DFT results

| Crystal | Symmetry | System | Functional | Remark | Result |
|---|---|---|---|---|---|
| POFCl2 | P21/c, no. 14 | at 4 GPa | GW (G₀W₀@HSE06) | - | calculated band gap 9.3 eV |
| Hf4RhIn | P4/mmm, no. 123 | - | r2SCAN meta-GGA | - | calculated band gap 0.0 eV |
| FeMn4 | I4/m, no. 87 | at 4 GPa | DFT (PBEsol) | - | change in volume -1.818 % |
| La3YTeSe3At4 | Cm, no. 8 | - | r2SCAN+D3(BJ) | - | density 6.054 g/cm³; mean distance to the nearest neighbour 3.090 Å; lattice constant a 22.94 Å; lattice constant b 4.871 Å; lattice constant c 8.463 Å; β of the conventional cell 97.13 ° |
| CaLa2GeN | P4/mmm, no. 123 | on the lattice of CaLa2SnN | HSE06 hybrid DFT | - | lowest optical phonon at the zone centre (negative if imaginary) 62.74 cm⁻¹ |
| FeCd2Ag | P4/mmm | +1% biaxial strain in the (001) plane | HSE12s | doubtful | energy relative to the unstrained cell 1.507 meV/atom; mean in-plane stress, positive in tension 0.928 GPa |
| NaLiAgBi | F-43m, no. 216 | - | PBEsol+D3(BJ) | - | calculated band gap 0.0 eV |
| cubic perovskite BaMoO3 | - | +2.4% biaxial strain in the (001) plane | PET-MAD-S 1.6 (machine-learned potential) | - | energy relative to the unstrained cell 14.23 meV/atom; mean in-plane stress, positive in tension 6.878 GPa |
| KCd2BO3BrCl | R3, no. 146 | - | DFT (PBEsol) | - | lowest optical phonon at the zone centre (negative if imaginary) 28.06 cm⁻¹; mean electronic relative permittivity 2.660; long-wavelength refractive index (mean over directions) 1.631; birefringence (extraordinary less ordinary index) 0.021 |
| Cu3Te2 | P-3m1 | - | HSE06 hybrid DFT | without LO-TO splitting | highest zone-center phonon frequency 171 cm⁻¹ |
| Pt5ZnSe | P4/mmm, no. 123 | - | r2SCAN+rVV10 | - | density of states within about 0.2 eV of the Fermi level 0.346 states/eV per atom |
| Sc3Mn2Zn | P4/mmm, no. 123 | - | r2SCAN meta-GGA | doubtful | volume 19 Å³ per atom |
| BaRhSi2 | R-3m, no. 166 | - | DFT (PBEsol) | - | volume 21 Å³ per atom |
| P | R-3m, no. 166 | at 4 GPa | r2SCAN+D3(BJ) | - | lowest optical phonon at the zone centre (negative if imaginary) 56.11 cm⁻¹ |
| K2NaCuF6 elpasolite | - | - | DFT (PBEsol) | - | volume 14 Å³ per atom |
| BiSbO4 | I41/a | - | vdW-DF2 | - | hole mass (harmonic mean over directions) 1.668 m_e |